Computed values

Ca₂Au₁₀AlGa (No. 115) by DFT (r2SCAN) (remark: doubtful: it includes the strain energy of another functional's geometry) -> ΔEf -0.5 eV atom⁻¹
ScMnPt₂ (No. 123) by DFT-PBEsol -> density of electronic states g(E) within roughly 0.2 eV on either side of the Fermi level 0.423 states/eV per atom, mean carrier speed at the Fermi energy 4.155 10⁵ m/s, spin polarization ratio near the Fermi energy -86.19 %, maximum local spin moment 3.553 μ_B, orbital moment m_orb of the most strongly magnetic element 0.038 μ_B
Nb₂AlW₁₂ (No. 87), sheared by +1.5% between the [110] and [001] axes by r2SCAN+SOC -> density of electronic states g(E) within roughly 0.4 eV on either side of the Fermi level 0.511 states/eV per atom
CdScSbS (No. 160), same cell size and shape as CdInSbS by DFT-PBEsol -> bulk elastic modulus 41 GPa
MoPt₃ (No. 47) by MS-B86bl -> ΔEf -0.3 eV atom⁻¹
Mn3FeB3C (Pm), +2.4% biaxial strain in the (001) plane by PET-OMat-S (machine-learned potential) -> volume per atom 8 A^3/atom
Na₂CrO₄ (No. 148), ε_biax = -0.5% in the (0001) plane by DFT (r2SCAN) -> static dielectric constant 6
MgLi₂SnSe₄ (No. 82) by PBEsol+SOC -> conduction-band effective mass 0.27 m₀